First-principles data

hydroxylated (-111) surface of monoclinic HfO2 (2.3 terminal OH/nm², 2.3 bridging OH/nm², 2.3 H2O/nm²), C atom (bonded to 2 H, N and C; one of 4 alike) of intact adsorbed Hf(NEtMe)4, 0.76 nm⁻² coverage by r²SCAN ΔSCF on r²SCAN+rVV10 geometries (remark: its lab check passed, but had no case like this; at best metastable, as a reacted form is lower; a bond of the surface opens) -> core-level C 1s binding energy (from the vacuum level of the adsorbate-free surface, calibrated to one measured line) 290.01 eV
amorphous SiO2 with 4.1 F per nm², etch step (*O)SiF3 + CF2(g) → SiF3-CF2-*O (CF2 inserting into the Si-O back bond; once the site has reacted with 2 HF), at a site with one Si that starts bonded to F at 1.56, F at 1.57, F at 1.57 and O at 1.60 Å, whose 1.60 Å bond breaks, 1.45 nm² cell by transition-state theory on RPBE//r²SCAN+rVV10 (remark: r2SCAN+rVV10 missed its lab check on barriers; one patch of a glass that a learned potential made; one site of one small amorphous model; the surface is metastable, as it has a lower form) -> log10 of the rate of crossing the barrier in s⁻¹ (from the gas at 1 Torr, per free site, 25 °C) -28.7, log10 of the rate of crossing the barrier in s⁻¹ (from the gas at 1 Torr, per free site, 250 °C) -16.5, log10 of the rate of crossing the barrier in s⁻¹ (from the gas at 1 Torr, per free site, 600 °C) -9.9